Simulation summary

Compound; Space group; System; Functional; Remark; Result
gallium phosphide (001) with a gadolinium overlayer; -; -; r²SCAN with HSE06 band edges; "this method failed a lab check: a barrier's change between two contacts on one III–V crystal; this method failed a lab check: a barrier's change between two nitrides or other such compounds on Si or Ge; 4f levels left out"; "n-SBH 0.858 eV; p-SBH 1.38 eV"
orthorhombic AlInN2(110) [wurtzite (10-10)] on a rhombohedral RbPrSe2(10-11) substrate; -; -; r²SCAN+rVV10 with HSE06 band edges; 4f levels left out; "valence band offset (AlInN2 relative to RbPrSe2) -0.457 eV; conduction band offset (AlInN2 relative to RbPrSe2) -0.457 eV"
cobalt aluminide (110)/Sr-terminated strontium hafnate (101); -; -; r²SCAN+rVV10 with HSE06 band edges; -; n-SBH 2.13 eV
orthorhombic SrSn(111) on a rhombohedral barium hexafluorostannate (11-20) substrate, coincidence cell 3; -; -; r²SCAN+rVV10; -; "minimum interfacial distance 2.38 angstrom; interfacial dipole -0.235 eV"
monoclinic HZO(001) [ferroelectric hafnia (100)] on a ferroelectric orthorhombic zirconia(100) substrate; -; -; r²SCAN+rVV10 with HSE06 band edges; -; "valence band offset (HfZrO4 relative to ZrO2) -0.0286 eV; conduction band offset (HfZrO4 relative to ZrO2) 0.190 eV"
TiTa2GeC2; P63/mmc; -; r²SCAN; -; magnetization M 0.0 μB per atom
Mo2Ni3P; P63/mmc; partner: Zn(0001); a learned potential, on a structure that it relaxed and DFT didn't; -; adhesion work with the zinc (0001) surface predicted by a machine-learned interatomic potential on its own optimized geometry, without DFT optimization 3.27 J/m2
Fm-3m Pt(100) on C2/c Ba2ZnO3(001); -; -; r²SCAN+rVV10 with HSE06 band edges; this method failed a lab check: a barrier's change between two metals on one substrate; "n-SBH 2.48 eV; p-SBH 1.99 eV"